| compound | system | method | remark | result |
|---|---|---|---|---|
| wet-etch step in which HF in water breaks the SiHF-Si bond on a Si(100)-like edge of the H-capped Si10 cage | 3 additional explicit H₂O, etchant at 1 mol L⁻¹, alternative pathway (associative) rather than the lowest found | LC-ωPBE-D3(BJ)/SMD//B3LYP-D4 | this method missed its lab check | free energy of activation ΔG_act (25 °C, max. rise from reactants or any prior minimum) 97.1 kJ/mol |
| BuSH adsorbed on bare NiSi(010), in the setting Pnma, whose b is the shortest axis | coverage 0.89 per nm², intact | vdW-DF2 | not checked against measurements; the thin slab distorts; the surface is metastable, as it has a lower form; at best metastable, as a reacted form is lower in r2SCAN+rVV10 | adsorption energy (negative if bound) -0.67 eV |
| clean (111) surface of copper | reaction Ru(EtCp)2 → C14H17Ru* + H* (by C-H scission; Ru(EtCp)2 = bis(ethylcyclopentadienyl)ruthenium) at a full inhibitor layer of trichloro(propyl)silane (bound by Si(nPr)Cl3 → SiC3H7Cl2* + Cl*; 2.0 per nm²), less one molecule per cell,, A = 1.48 nm², P = 10 Pa | transition-state theory on r2SCAN+rVV10 | not checked against measurements; an unconfirmed saddle; the inhibitors move aside, over an unknown barrier; with estimated vibrations | activation energy for reaction out of the adsorbed state from the Arrhenius equation at 250 °C 1.09 eV; log10 of the first-order pre-exponential factor for reaction of the adsorbed species in s⁻¹ at 250 °C 13.9; log10(k/s⁻¹) from the adsorbed state at 250 °C 3.4; log10 kr (reverse reaction, kr in s⁻¹) at 250 °C 3.4; log10 of the reactive sticking coefficient at 250 °C -3.6 |
| cubic tantalum(IV) carbide | Mo_{Ta} | r²SCAN | not checked against measurements | one third of the trace of the isotropic elastic dipole tensor, Tr(P)/3 (positive if the defect expands the lattice) -2.6 eV |